| compound | space group | case | method | remark | result |
|---|---|---|---|---|---|
| intermetallic Mg<sub>2</sub>La<sub>3</sub>Cd | Amm2 | - | r2SCAN meta-GGA | - | mean interatomic distance between cadmium and its 14 nearest neighbouring atoms 3.623 angstrom |
| Cs<sub>4</sub>Pb<sub>2</sub>Cl<sub>4</sub>IBr<sub>3</sub> | Amm2 | - | LAK | doubtful: it includes the strain energy of another functional's geometry | enthalpy of formation -1.88 eV atom⁻¹ |
| intermetallic Ca<sub>2</sub>Mg<sub>3</sub>Zn | R-3m | - | HSE06 hybrid DFT | - | D(E) averaged from about 0.4 eV below to about 0.4 eV above E<sub>F</sub> 0.540 states/eV per atom |
| Rb<sub>2</sub>TiBr<sub>2</sub>Cl<sub>4</sub> | I4/mmm | - | HSE06 hybrid DFT | - | volume per atom 30.8 Å3/atom |
| WNi3 | P63/mmc | (10-10) surface, 8.7 Å film | r2SCAN+rVV10 | - | D(E) averaged from about 0.2 eV below to about 0.2 eV above E<sub>F</sub> 0.716 states/eV per atom |
| tantalum telluride TaTe<sub>3</sub> | P2<sub>1</sub>/m | 2D form, 1 ML | r2SCAN+D3(BJ)-ATM+SOC | doubtful: it includes the strain energy of another functional's geometry | enthalpy of formation -0.27 eV atom⁻¹ |
| titanium germanide Ti<sub>5</sub>Ge<sub>3</sub> | P6<sub>3</sub>/mcm | point defect Li<sub>Ge</sub>, x_Li = 16.7% | TPSS | - | D(E) averaged from about 0.4 eV below to about 0.4 eV above E<sub>F</sub> 0.904 states/eV per atom |
| lanthanum palladium gallium silicide La<sub>2</sub>Pd<sub>4</sub>Ga<sub>3</sub>Si | C222 | neutral point defect V<sub>Ga</sub> (5-fold site), 30-atom supercell | r2SCAN+rVV10 | - | D(E) averaged from about 0.4 eV below to about 0.4 eV above E<sub>F</sub> 0.511 states/eV per atom |
| magnesium nickel phosphide MgNiP | P6<sub>3</sub>/mmc | point defect As<sub>P</sub>, 1/8 substitution | r2SCAN meta-GGA | - | energy of substitution 0.57 eV |
| zirconium tantalum sulfide Zr<sub>4</sub>TaS<sub>10</sub> | C2/m | 2D form, 2L | r2SCAN+D3(BJ) | - | average nearest-neighbor distance 2.523 angstrom; out-of-plane distance between the outermost atoms 8.828 angstrom; avg. interlayer spacing 5.873 angstrom |
| indium gallium antimonide In<sub>3</sub>Ga<sub>2</sub>Sb<sub>5</sub> | I-4m2 | - | r2SCAN+SOC | doubtful: it includes the strain energy of another functional's geometry | enthalpy of formation -0.22 eV atom⁻¹ |
| Nb8Zr | C2/m | - | DFT (PBEsol) | - | volume per atom 17.9 Å3/atom |
| intermetallic Ba<sub>4</sub>PtAg<sub>2</sub> | C2/m | (110)-oriented surface, 13.5 Å slab | r2SCAN meta-GGA | - | work function 2.37 eV |
| intermetallic ZrIrGa<sub>2</sub> | Cmcm | (010)-oriented surface, 9.7 Å slab | PET-OMAD-S (machine-learned potential) | - | surface energy σ 1.46 J m-2 |
| niobium nickel silicide NbNiSi | Pnma | (001)-oriented surface, 10.5 Å slab | SevenNet-0 (machine-learned potential) | - | surface energy σ 2.30 J m-2 |
| scandium tungsten fluoride ScWF<sub>6</sub> | Fm-3m | neutral point defect V<sub>W</sub>, 32 atoms per supercell, pure elements as reference | r2SCAN meta-GGA | - | E<sub>f</sub> -1.05 eV |
| Sb<sub>4</sub>Te<sub>3</sub> | R-3m | point defect Nb<sub>Sb</sub> (6-fold site), 1/28 substitution | r2SCAN meta-GGA | - | energy of substitution -0.37 eV |
| BaSbO<sub>3</sub> | C2/m | - | rSCAN | doubtful: it includes the strain energy of another functional's geometry | enthalpy of formation -2.28 eV atom⁻¹ |
| intermetallic Nb<sub>5</sub>Mo | Cmmm | - | PET-OMAD-S (machine-learned potential) | - | Hill shear modulus 32.25 GPa; E<sub>Hill</sub> 90.73 GPa; Hill-averaged Poisson ratio 0.407; longitudinal sound speed in the polycrystalline material 4.757 km/s; transverse wave speed c<sub>T</sub> in a polycrystalline solid 1.887 km/s; Θ<sub>D</sub> (elastic) 246.9 K |
| strontium niobium oxide SrNb<sub>2</sub>O<sub>6</sub> | C2/m | - | DFT (PBEsol) | - | CBM effective mass 1.09 mₑ |
| Sc2InS | R3m | (11-20) surface, 8.8 Å film | DFT (PBEsol) | - | surface energy σ 1.21 J m-2 |
| intermetallic Ni<sub>4</sub>Cu<sub>4</sub>Zn | I4/mmm | - | DFT (PBEsol) | - | enthalpy of formation -0.04 eV atom⁻¹ |
| calcium cadmium antimonide Ca<sub>2</sub>CdSb<sub>2</sub> | Pnma | - | WC | doubtful: it includes the strain energy of another functional's geometry | enthalpy of formation -0.85 eV atom⁻¹ |
| Ta2AlC MAX phase | P63/mmc | Si substituting for Al, 1 in 8 | r2SCAN meta-GGA | doubtful | energy of substitution 0.46 eV |
| AlB2-type ZrB<sub>2</sub> | P6/mmm | point defect Ir<sub>Zr</sub>, 1/8 substitution | HSE06 hybrid DFT | - | D(E) averaged from about 0.4 eV below to about 0.4 eV above E<sub>F</sub> 0.190 states/eV per atom |
| Pb3SSeTe | P3m1 | As substituting for Se (site 2 of 2), 1 in 6 | vdW-DF | doubtful | total magnetic moment per cell 0.000 Bohr magnetons; maximum local spin moment 0.000 Bohr magnetons |
| calcium cobalt nickel nitride Ca<sub>2</sub>CoNiN<sub>2</sub> | P4<sub>2</sub>/mnm | point defect O<sub>N</sub>, 1/8 substitution | r2SCAN meta-GGA | - | D(E) averaged from about 0.4 eV below to about 0.4 eV above E<sub>F</sub> 0.373 states/eV per atom; spin polarization near the Fermi level 29.07 %; total magnetic moment per cell 5.01 Bohr magnetons; maximum local spin moment 1.519 Bohr magnetons |
| delafossite AgAlO<sub>2</sub> | R-3m | point defect Rh<sub>Al</sub>, 1/13 substitution | DFT-LDA | doubtful: it includes the strain energy of another functional's geometry | energy of substitution 5.91 eV |
| La2SiO5 | P21/c | - | r2SCAN+D3(BJ)-ATM | doubtful: it includes the strain energy of another functional's geometry | enthalpy of formation -3.64 eV atom⁻¹ |
| CeAu4Zn2 | I4/mmm | (100) surface, 3.5 Å film | r2SCAN+SOC | - | D(E) averaged from about 0.2 eV below to about 0.2 eV above E<sub>F</sub> 0.648 states/eV per atom; maximum local spin moment 1.185 Bohr magnetons; magnitude of the largest atomic orbital magnetic moment 0.248 Bohr magnetons |
| TaNb2WCo12 | P3m1 | V substituting for Nb (site 1 of 2), 1 in 6 | DFT (PBEsol) | - | D(E) averaged from about 0.4 eV below to about 0.4 eV above E<sub>F</sub> 0.987 states/eV per atom |
| potassium sodium phosphide KNa<sub>2</sub>P | Pmmn | (100)-oriented surface, 9.8 Å slab | DFT-LDA | - | VBM depth below vacuum 3.28 eV |